Calculated properties

Within r2SCAN, Ta3Ti2WRu6 (Imm2) is found to have a density of 13.04 g/cm³, a mean distance to the nearest neighbour of 2.633 Å, a lattice constant a of 4.289 Å, a lattice constant b of 6.642 Å, a lattice constant c of 12.77 Å and a mean distance from Ta to its 8 nearest neighbours of 2.699 Å. Pb substituting for In (site 2 of 4) in In4AlAs3Sb2 (P1) (1 in 12) was studied in r2SCAN, where its lattice constant a equals 4.374 Å, its lattice constant b equals 6.196 Å, its lattice constant c equals 11.76 Å, its mean distance from the doped site to its 4 nearest neighbours equals 2.888 Å and its change in volume per atom equals 1.392 %. Within r2SCAN, a neutral V_Mg center (next to 3 Ga, 1 Mg and 12 Zn) in monoclinic Mg3Zn8Ga (Cm, no. 8) (36-atom simulation cell, with respect to the elemental phases) is found to have a formation energy of 0.9 eV. Within rVV10, trigonal SnBiSe (P3m1, no. 156) (remark: doubtful: the gap is so narrow that the bands may be crossed or inverted) is found to have a calculated band gap of 0.1 eV. Within r²SCAN+D3(BJ)-ATM, an Ir_Nb center in wolframite InNbO4 (1 out of 4) is found to have a calculated gap between filled and empty levels of 0.269 eV. orthorhombic TiCoNi2Al2 (010) (Cmmm, no. 65) (film thickness 18.6 Å) was studied in PET-OMat-S (machine-learned potential), where its surface energy equals 1.4 J/m2. rhombohedral Mo2Ru4CuAl (11-20) (R-3m, no. 166) (film thickness 10.6 Å) was studied in HSE06, where its work function equals 4.8 eV. The (100) surface of RhCo8 (I4/mmm) (7.5 Å film) was studied in r2SCAN, where its surface energy equals 2.5 J/m2. A neutral H interstitial in Cs2TiP2 (Ibam) (30-atom cell) was studied in r2SCAN, where its largest shift of a host atom equals 0.136 Å. A P_N center (site 3 of 5) in triclinic Ga7AlN5As3 (P1, no. 1) (1 out of 10) was studied in r2SCAN, where its lattice constant a equals 3.507 Å, its lattice constant b equals 6.088 Å, its lattice constant c equals 12.19 Å, its mean distance from the doped site to its 4 nearest neighbours equals 2.315 Å and its change in volume per atom equals 3.792 %. Within r2SCAN, Bi substituting for Ge in Cu2Sb-type MnAlGe (P4/nmm) (1 in 8) is found to have a density of states within about 0.4 eV of the Fermi level of 0.367 states/eV per atom, a spin polarisation near the Fermi level of 17.43 %, a net spin moment of the cell of 20.47 μB and a largest spin moment on one atom of 3.048 μB. Within HSE06, tetragonal GaAl4N2P3 (100) (I-4m2, no. 119) (film thickness 3.6 Å) (remark: doubtful: it includes the strain energy of another functional's geometry) is found to have a surface energy of 0.7 J/m2.